First-principles data

According to TASK, ordered Hf0.5Ti0.5Pd3 (P4/mmm) (1 + 1 superlattice) has a DOS near E_F (about ±0.4 eV) of 0.636 states/eV per atom.
At the LAK level, TaNbGaC (Pm) (1 + 1 superlattice) shows a calculated E_gap of 0.00 eV.
At the rev-vdW-DF2 level, PbTlSeBr (R3m) shows a reciprocal of the direction-averaged inverse hole effective mass of 0.384 m_0.
According to DFT-PBEsol, Ta2V2GeSi (P4mm) has a volume of 14.6 A^3/atom.
According to DFT-r2SCAN, V2CrAl (P42/mmc) has a formation energy per atom of -0.07 eV per atom.
At the OFR2 level, Ti3GeN (Cmcm) shows a DOS near E_F (about ±0.4 eV) of 0.549 states/eV per atom.
According to DFT-PBEsol, Hf2Zr2RuRh3 (Amm2) (1 + 1 superlattice) has a calculated E_gap of 0.00 eV.
At the DFT-HSE06 level, Sr2Zn2In4SnPb (P4mm) (1 + 1 superlattice) (remark: doubtful: it includes the strain energy of another functional's geometry) shows a formation energy per atom of -0.33 eV per atom.
At the PET-OMAD-S (machine-learned potential) level, Pb2CdSe3 (Immm) shows a volume of 26.3 A^3/atom.
At the PET-MAD-S 1.6 (machine-learned potential) level, TiAlB4 (P6/mmm) (2 + 2 superlattice) shows a formation energy per atom of -0.55 eV per atom.
According to r2SCAN+D3(BJ), LuScH2Br4 (P-6m2) (1 + 1 superlattice) has a volume of 20.1 A^3/atom.
According to DFT-r2SCAN, ordered AlSb0.5As0.5 (P-6m2) (3 + 3 superlattice) has a bulk modulus B_0 of 76 GPa.
According to DFT-HSE06, Mo2NiPt (P2/m) (2 + 2 superlattice) has a formation energy per atom of -0.10 eV per atom.
At the DFT-PBEsol level, Ta2Nb5V5 (P2/m) (1 + 1 superlattice) shows a formation energy per atom of 0.07 eV per atom.
According to DFT-PBEsol, Fe3Co2Ir2Cu (P4/mmm) (2 + 2 superlattice) has a spin polarisation near the Fermi level of -10.19 % and a largest local spin magnetic moment μ_spin of 2.714 μ_B.
At the HSE03 level, Zr2CN (P4/mmm) (1 + 1 superlattice) shows a DOS near E_F (about ±0.4 eV) of 0.211 states/eV per atom.